Simulation summary

- HfSSe, two-dimensional structure: rSCAN (remark: doubtful) E_vac − E_CBM 5.0 eV
- ordered Ta0.5Nb0.5SeSI2, two-dimensional structure, +3% uniaxial strain in its plane, at right angles to a shortest lattice vector: r2SCAN+rVV10 E_vac − E_CBM 3.7 eV
- ordered W0.5Mo0.5S2, two-dimensional structure, +0.5% biaxial strain in its plane: PBE E_vac − E_CBM 4.2 eV
- NiCl2 (nickel dichloride), two-dimensional structure, on the lattice of ZnCl2: HSE06 E_vac − E_CBM 4.0 eV
- CdF2 (cadmium difluoride), two-dimensional structure: LDA E_vac − E_CBM 5.3 eV
- SnSiSSe3, sheet: HSE06 (remark: doubtful) E_vac − E_CBM 5.5 eV
- Ge2SSe, sheet: PBE E_vac − E_CBM 3.6 eV
- PtSe2 (platinum(IV) selenide), two-dimensional structure, +1.5% biaxial strain in its plane: r²SCAN E_vac − E_CBM 4.5 eV
- BiSbS3, two-dimensional structure: PBE (remark: doubtful) E_vac − E_CBM 5.5 eV
- ReWNbS6, two-dimensional structure, +2.4% biaxial strain in its plane: HSE06@PBE E_vac − E_CBM 4.4 eV
- Sb2S3 (antimony(III) sulfide), two-dimensional structure: PBE E_vac − E_CBM 4.3 eV
- GeTe (germanium(II) telluride), two-dimensional structure: HSE03 E_vac − E_CBM 3.4 eV
- Bi2Sb4Se6Te3, two-dimensional structure, +2.4% biaxial strain in its plane: HSE06@PBE E_vac − E_CBM 4.9 eV
- InSe (indium(II) selenide), two-dimensional structure, +1.2% uniaxial strain in its plane, at right angles to a shortest lattice vector: PBEsol E_vac − E_CBM 4.6 eV
- Bi3AsSe6, two-dimensional structure, +4.8% uniaxial strain along a shortest lattice vector, other dimensions held: r²SCAN (remark: doubtful) E_vac − E_CBM 5.5 eV
- ScGe2SbS5, two-dimensional structure: r²SCAN (remark: doubtful) E_vac − E_CBM 5.6 eV